Task: estimate the PET-OMAD-S (machine-learned potential) result for HgSO4 in Pmn21.
Answer: G_VRH 20.26 GPa, Young's modulus (Voigt–Reuss–Hill average) 55.07 GPa, ν_H 0.359, polycrystalline longitudinal elastic wave velocity v_l 3.790 km s⁻¹, polycrystalline transverse sound velocity 1.778 km s⁻¹ and θ_D from elastic constants 254.7 K

Task: estimate the SevenNet-l3i5 (machine-learned potential) result for SnNbHfC in P-3m1, no. 164.
Answer: formation energy -0.6 eV per atom

Q: What does rev-vdW-DF2 give for SnHf2Sb3 in P-4m2, no. 115?
A: The density of states N(E) averaged over approximately E_F ± 0.2 eV is 0.368 states/eV per atom.

Q: What does GGA-PBEsol give for InRbSe in Cmcm, no. 63 (under uniaxial strain of +2% in the [010] direction)?
A: The volume is 33 Å3/atom.

Q: What does r²SCAN+rVV10 give for PbBaSO6 in P312, no. 149 (remark: doubtful)?
A: The harmonic mean of the directional hole effective masses is 4.341 mₑ.

Task: estimate the r²SCAN+rVV10 result for NiZr3O in Cmcm, no. 63 ((010) in-plane biaxial strain of +1.5%).
Answer: density of states N(E) averaged over approximately E_F ± 0.2 eV 0.655 states/eV per atom, energy difference ΔE with respect to the unstrained lattice 6.662 meV/atom and half-trace of the in-plane stress tensor (compression negative) 4.341 GPa

Task: estimate the rVV10 result for ordered ZrPtSe3.5Te0.5 in P3m1, no. 156.
Answer: lowest zone-center optical phonon frequency (negative if imaginary) 19.89 cm-1

Task: estimate the LDA result for SnPdBaSi2 in I4mm, no. 107.
Answer: density of states N(E) averaged over approximately E_F ± 0.2 eV 0.345 states/eV per atom

Task: estimate the LDA result for Bi2Ba2O2Te3 in C2/m, no. 12 (remark: doubtful: it includes the strain energy of another functional's geometry).
Answer: formation energy -1.5 eV per atom

Task: estimate the r²SCAN result for Ir2Sc3Hf in Fmm2, no. 42 (at the lattice parameters of HfSc3Co2) (remark: without LO-TO splitting).
Answer: highest optical phonon frequency at Γ 282 cm-1

Q: What does MACE-MPA-0 (machine-learned potential) give for ordered Cd0.625Zn0.375Se0.5Te0.5 in R3m, no. 160?
A: The G_VRH is 14.71 GPa, the Young's modulus (Voigt–Reuss–Hill average) is 39.40 GPa, the C11 is 63.62 GPa, the C12 is 30.87 GPa, the C13 is 25.96 GPa and the C33 is 74.73 GPa.

Q: What does optB88-vdW give for Ni2Co in I4/mmm, no. 139 ((001) in-plane biaxial strain of +1%)?
A: The density of states N(E) averaged over approximately E_F ± 0.2 eV is 1.080 states/eV per atom, the mean Fermi velocity ⟨v_F⟩ is 3.146 10⁵ m/s, the spin polarisation in the vicinity of the Fermi level is -70.95 %, the maximum site-projected spin moment is 1.691 μB, the energy difference ΔE with respect to the unstrained lattice is 1.843 meV/atom and the half-trace of the in-plane stress tensor (compression negative) is 2.698 GPa.

Q: What does HSE give for tetragonal silicon disulfide ((100) in-plane biaxial strain of +1.6%)?
A: The calculated E_g (direct) is 4.421 eV.

Q: What does GGA-PBEsol give for mohite (dicopper tin trisulfide) (under uniaxial strain of -1% in the [001] direction)?
A: The energy difference ΔE with respect to the unstrained lattice is 0.486 meV/atom and the uniaxial tensile stress (negative in compression) is -0.792 GPa.

Q: What does SevenNet-l3i5 (machine-learned potential) give for GaRhSr2 in R3m, no. 160?
A: The bulk elastic modulus is 18 GPa.

Q: What does MACE-MPA-0 (machine-learned potential) give for ordered Na0.5Li1.5Te in P-4m2, no. 115?
A: The bulk elastic modulus is 21 GPa.